DFT results

Crystal  Space group  System  Method  Remark  DOS within ~0.2 eV of EF [states/eV per atom]
ScLa₄Mg₃  P4/mmm, no. 123  (110)-oriented surface, 11.0 Å thick layer  DFT-PBEsol  -  1.367
Cu3Sn  -  (001) film, about 10 Å thick, with Al for the outermost Sn  DFT-PBEsol  doubtful  0.351
W₃NbTa₂  Cmmm, no. 65  (010)-oriented surface, 13.6 Å thick layer  DFT-PBEsol  -  0.808
BiSc₆O₁₂  R3̄, no. 148  (101̄1)-oriented surface, 11.9 Å thick layer  DFT-PBEsol  -  0.486